Simulation summary

According to r²SCAN, an In atom (neighbours O at 2.07, 2.15 and 2.23 Å; nearest metal Zn at 3.19 Å; 2.91 Å from the defect) with the most spin in its sphere at an O vacancy holding one H (charge 0; as H on metal; the missing O was bonded to 2 In, 1 Ga and 1 Zn; nearest metals Zn at 2.0 Å, Ga at 2.2 Å, In at 2.6 Å, In at 2.9 Å and Ga at 3.2 Å) in amorphous InGaZnO4 of low density (4.75 g/cm³) (remark: a learned potential made the glass; this form is never the stable one in HSE06) has a s-projected atomic spin population (PAW sphere) of 0.218 electrons, a spin-up minus spin-down p occupancy of the atom's PAW sphere of 0.089 electrons and a d contribution to the atomic spin moment inside the PAW sphere of -0.001 electrons.